Calculated properties

## bare monoclinic HfO2(001), surface Hf atom (bonded to 4 O, and to N of the adsorbate; 0.8 Å below the adsorbate-free surface's top heavy atom) beside intact adsorbed HfCp(NMe2)3, coverage 0.95 per nm²
HSE06 ΔSCF on r2SCAN+rVV10 geometries results
remark: its lab check passed, but had no case like this; the surface is metastable, as it has a lower form; partly dissociated, with a bond stretched by over 18%; its calibration, in a metal, may not carry over; a bond of the surface opens; less sure, as electrons probably drifted into a level that the hole pulls down; less sure for a transition metal in a compound
core-level Hf 4f7/2 binding energy (from the vacuum level of the adsorbate-free surface, calibrated to one measured line): 22.03 eV